DFT results

SevenNet-0 (machine-learned potential) gives Cd2Sc3InO8 (R-3m) (-3.6% biaxial strain in the (0001) plane) a cell volume per atom of 13.1 Å³ per atom.
BEEF-vdW predicts that Tl<sub>2</sub>Pb<sub>2</sub>S<sub>3</sub> (C2/m) ((001) plane strained biaxially by -2%) has a cell volume per atom of 30.9 Å³ per atom.
PBEsol gives LaInF<sub>6</sub> (R-3) (remark: doubtful) a cell volume per atom of 21.1 Å³ per atom.
PET-MAD-S 1.6 (machine-learned potential) gives ZrV<sub>4</sub>W (F-43m) a cell volume per atom of 15.3 Å³ per atom.